| compound | symmetry | functional | result |
|---|---|---|---|
| triclinic C10H32CoN6O16S2 | P-1 | r2SCAN+U+rVV10 | mean Bader basin volume (N) 15.6 Å³; mean Bader basin volume (H) 3.1 Å³; mean Bader basin volume (Co) 9.3 Å³; mean Bader basin volume (C) 8.6 Å³; mean Bader basin volume (O) 17.2 Å³; mean Bader basin volume (S) 3.6 Å³ |
| monoclinic GdAt2Cl | C2/m | r2SCAN+rVV10 | mean Bader basin volume (Gd) 18.1 Å³; mean Bader basin volume (At) 55.7 Å³; mean Bader basin volume (Cl) 35.4 Å³ |
| Mg2CuAu8 | Immm | DFT (r2SCAN) | mean Bader basin volume (Mg) 5.5 Å³; mean Bader basin volume (Cu) 10.9 Å³; mean Bader basin volume (Au) 21.1 Å³ |
| hexagonal Sc3Rh2PtGa3 intermetallic | P-62m | DFT (r2SCAN) | mean Bader basin volume (Sc) 10.8 Å³; mean Bader basin volume (Rh) 24.0 Å³; mean Bader basin volume (Pt) 23.5 Å³; mean Bader basin volume (Ga) 16.3 Å³ |
| orthorhombic calcium gallium silicide (Ca3Ga2Si) | Pnma | DFT (r2SCAN) | mean Bader basin volume (Ca) 16.3 Å³; mean Bader basin volume (Ga) 38.3 Å³; mean Bader basin volume (Si) 29.6 Å³ |
| tetragonal scandium palladium telluride (ScPd9Te2) | P4/mmm | DFT (r2SCAN) | mean Bader basin volume (Sc) 9.9 Å³; mean Bader basin volume (Pd) 16.5 Å³; mean Bader basin volume (Te) 19.3 Å³ |
| K3Ta3Si2O13 | P-62m | DFT (r2SCAN) | mean Bader basin volume (K) 17.9 Å³; mean Bader basin volume (Ta) 9.0 Å³; mean Bader basin volume (Si) 2.7 Å³; mean Bader basin volume (O) 14.9 Å³ |
| triclinic C14H16Cl2N2O6 | P-1 | r2SCAN+rVV10 | mean Bader basin volume (C) 7.7 Å³; mean Bader basin volume (H) 5.0 Å³; mean Bader basin volume (O) 16.1 Å³; mean Bader basin volume (N) 13.0 Å³; mean Bader basin volume (Cl) 29.3 Å³ |
| orthorhombic barium copper chromium sulfide (BaCuCrS3) | Cmcm | DFT (r2SCAN) | mean Bader basin volume (Ba) 24.8 Å³; mean Bader basin volume (Cu) 11.7 Å³; mean Bader basin volume (Cr) 10.4 Å³; mean Bader basin volume (S) 24.4 Å³ |
| triclinic CsPuH2Br8 | P-1 | r2SCAN+rVV10 | mean Bader basin volume (Cs) 38.6 Å³; mean Bader basin volume (Pu) 17.9 Å³; mean Bader basin volume (H) 5.2 Å³; mean Bader basin volume (Br) 37.5 Å³ |
| tetragonal calcium palladium aluminum silicide (Ca2Pd4AlSi3) | P-4m2 | DFT (r2SCAN) | mean Bader basin volume (Ca) 13.3 Å³; mean Bader basin volume (Pd) 23.1 Å³; mean Bader basin volume (Al) 8.6 Å³; mean Bader basin volume (Si) 16.5 Å³ |
| Li2IrGa | F-43m | DFT (r2SCAN) | mean Bader basin volume (Li) 3.1 Å³; mean Bader basin volume (Ir) 29.6 Å³; mean Bader basin volume (Ga) 16.5 Å³ |